Calculated properties

indium mononitride [I4/mmm, no. 139], V_In (q = 0) defect, biaxially strained by -2.4% in the (001) plane, cell of 32 atoms by PBEsol → density of states N(E) averaged over approximately EF ± 0.4 eV 0.419 states/eV per atom
Sr2CaP4 [Fdd2], (010) surface, 12.8 Å film by MACE-MPA-0 (machine-learned potential) → γ_surf 0.59 J m-2
BaMoO3 [P63/mmc], neutral O vacancy (site 1 of 2), 40-atom cell by r²SCAN → density of states N(E) averaged over approximately EF ± 0.4 eV 0.439 states/eV per atom
double perovskite Cs₂NaSbCl₆ by HSE06 → calculated largest gap near EF 3.888 eV, calculated energy gap between occupied and unoccupied states 3.888 eV
SrPb₂SnTe₄ [P4/mmm, no. 123] by PBEsol → calculated band-gap energy 0.59 eV
KCN₆O₂ [P1̄, no. 2], P_C defect, substituted fraction x = 1/4 by HSE06 → a-axis lattice constant 5.275 Å, lattice parameter b 7.155 Å, lattice constant c 8.619 Å, mean dopant–neighbour distance over the 3 closest atoms 1.759 Å, ΔV/V (per-atom volumes) 3.568 %
HfPtS3Se [Pm] by GLLB-SC → calculated band-gap energy 1.34 eV
HfPtGe [P6̄2m, no. 189], (101̄0) facet, 17.4 Å thick layer by PBEsol → γ_surf 2.33 J m-2
Nb₃TiC₂Ge₂ [P3m1, no. 156], (112̄0) facet, 4.7 Å thick layer by HSE06 → vacuum work function 3.78 eV
TaNb₉ [P4/mmm, no. 123], (110) facet, 6.9 Å thick layer by HSE06 → vacuum work function 4.75 eV
BaLaAu₄ [I4̄m2, no. 119] by SevenNet-l3i5 (machine-learned potential) (remark: without LO-TO splitting) → ω_max(Γ) 146 cm^-1
gallium monophosphide, W_Ga defect, substituted fraction x = 1/16 by PBEsol → substitutional energy 3.06 eV